tetragonal germanium oxide, Ge-site Tc, charge -1, spin 1, about D2h symmetry, nucleus: Ge with 6 O at 1.84 to 1.92 Å, 3.46 Å from the atom with the most spin, mean of 4 alike by PBEsol on HSE06 geometries → ⁷³Ge NQCC (eQV_zz/h) 22.1 MHz, spin-up minus spin-down electron count in the atom's Voronoi cell 0.005 electrons
amorphous InGaO_x (In/Ga = 1/5), In atom (neighbours O at 2.13, 2.13, 2.13, 2.14, 2.25 and 2.35 Å; nearest metal Ga at 3.15 Å; 4.86 Å from the defect) at an O vacancy holding one H (charge 0; as H on metal; the missing O was bonded to 1 In and 2 Ga; nearest metals Ga at 1.7 Å, In at 1.9 Å, Ga at 2.3 Å, Ga at 3.3 Å and In at 3.4 Å) by r²SCAN (remark: a learned potential made the glass; this form is never the stable one in HSE06) → atomic s spin population ρ<sub>s</sub> in the PAW sphere 0.004 electrons, on-site p spin magnetisation within the PAW radius 0.002 electrons, d-projected spin population within the atomic PAW sphere 0.001 electrons
the reaction Al(hfac)(CH3)2* → Al(hfac)(CH3)* + CH3* on Rh(100), hfac: hexafluoroacetylacetonate by harmonic transition-state theory on optB88-vdW//rev-vdW-DF2 (remark: the same calculation in rev-vdW-DF2 missed its lab check on barriers) → log10 k<sub>fwd</sub> (s⁻¹) at 200 °C 12.8, log10 k<sub>fwd</sub> (s⁻¹) at 300 °C 12.8, log10 k<sub>fwd</sub> (s⁻¹) at 400 °C 12.9, log10 of the reverse rate constant in s⁻¹ at 300 °C, per site at unit coverages 5.3, common logarithm of the reaction probability per molecule striking the surface from the gas at 300 °C 0.0
GaN (gallium mononitride), vacancy-Mn pair (V<sub>Ga</sub>–Mn<sub>Ga</sub>), charge +2, spin 5/2, about Cs symmetry, nucleus: Ga with 4 N at 1.93 to 1.95 Å, 5.17 Å from the atom with the most spin by r²SCAN on HSE06 geometries (remark: a state with opposed spins is lower; the ground state is unsure; the isotropic part lacks core polarization; in a test radical the isotropic part was over 25% off the all-electron value) → isotropic hyperfine parameter a(⁶⁹Ga) -21.3 MHz, dipolar hyperfine coupling T(⁶⁹Ga) (A∥ = A<sub>iso</sub> + 2T) 0.29 MHz
O/InP(110) with 8.2 O atoms nm⁻² adsorbed on the originally clean surface, periodic surface cell, 1.47 nm² in area by r²SCAN+rVV10 (remark: a rebuilt layer, which a real surface needn't reach) → broken backbonds per supercell 14
(111) facet of In<sub>2</sub>O<sub>3</sub> in the bixbyite structure, hydroxylated to 3.4 bridging OH per nm², Hf atom (in C8H25HfN4; bonded to 4 N, and to 2 O of the surface) of reacted Hf(NMe2)4 (turned into C8H25HfN4 (with H from the slab, on In and O)), at a coverage of 0.56/nm² by r²SCAN ΔSCF on r²SCAN+rVV10 geometries (remark: not checked against measurements; other products may be lower; less sure for a transition metal in a compound) → change in hafnium 4f7/2 binding energy from Hf bound to 4 N in tetrakis(dimethylamino)hafnium gas -0.16 eV, ΔBE_initial(Hf 4f7/2) vs. Hf bonded to 4 N in gaseous Hf(NMe2)4 0.78 eV, final-state (screening) contribution to the Hf 4f7/2 core-level shift relative to Hf bonded to 4 N in gaseous Hf(NMe2)4 -0.94 eV
polar orthorhombic (Pca21) ZrO2 with N on 1.56% of the anion sites and Cl on 1.56% of the anion sites, stress-free, Zr32O62NCl cell, single domain, axis 1 the long one and 3 along the polarization as counted from fluorite by r²SCAN+rVV10 (remark: not checked against measurements) → elastic modulus C11 369 GPa, elastic modulus C22 377 GPa, elastic modulus C33 366 GPa, elastic modulus C23 123 GPa, elastic modulus C13 104 GPa, elastic modulus C12 143 GPa
amorphous multicomponent oxide with In, Ga and Zn cations in a mole ratio of 4:1:1, O atom (bonded to 1 In and 2 Zn at 1.90 to 2.07 Å), pristine, quenched model 6 by r²SCAN with semicore states (remark: such values missed their lab check; a learned potential made the glass) → nuclear quadrupole coupling constant C_Q of ¹⁷O 5.10 MHz